[r2SCAN] Pu2C3-type Ce2C3: Ce 5d partial density of states at the Fermi level per eV per Ce atom = 0.35, Ce 4f partial density of states at the Fermi level per eV per Ce atom = 1.03, C 2p partial density of states at the Fermi level per eV per C atom = 0.21
[r2SCAN] CaOsSi [P4/nmm]: Ca 3d partial density of states at the Fermi level per eV per Ca atom = 0.17, Os 5d partial density of states at the Fermi level per eV per Os atom = 0.60, Si 3p partial density of states at the Fermi level per eV per Si atom = 0.22
[r2SCAN] orthorhombic Hf6Fe5Ni [Immm]: Hf 5d partial density of states at the Fermi level per eV per Hf atom = 0.34, Fe 3d partial density of states at the Fermi level per eV per Fe atom = 0.31, Ni 3d partial density of states at the Fermi level per eV per Ni atom = 0.38
[r2SCAN+rVV10] cubic CsAuCl3 [Pm-3m]: Au 5d partial density of states at the Fermi level per eV per Au atom = 0.37, Cl 3p partial density of states at the Fermi level per eV per Cl atom = 0.16